crystal	symmetry	method	reflectivity (450 nm) [%]	reflectivity (550 nm) [%]	reflectivity (633 nm) [%]	reflectivity (650 nm) [%]
TiMo3N4	Pm-3m	r²SCAN	69	75	78	78
Rh2ZnGa	Fm-3m	r²SCAN	51	50	48	49
Hf5Zr2Co2Pd	P4/mbm	r²SCAN	52	53	52	52
BaIrPd2Ga4	R-3m	r²SCAN	33	51	55	55
NiRhAl2	P4/mmm	r²SCAN	39	45	48	50
HfTa2P	Cmcm	r²SCAN	49	49	53	53
Y6PtCu5	Cmmm	r²SCAN	31	40	49	54
HfTa2Mo3	P4/mmm	r²SCAN	46	48	54	56
Ca4ZnTa3N8	R-3m	r²SCAN	30	25	20	20
YRh2Si2	P4/nmm	r²SCAN	45	49	49	49
RhCuZnGa	F-43m	r²SCAN	37	45	56	60
YRh4In3	R-3m	r²SCAN	47	46	50	50
Zn4Al3	P-1	r²SCAN	85	74	72	77
ScZrSnC	P-3m1	r²SCAN	44	53	53	53
Sr4Zn6F19	I23	r²SCAN	3	1	0.0	0.0
Sc2VFe3	P63/mmc	r²SCAN	50	53	54	55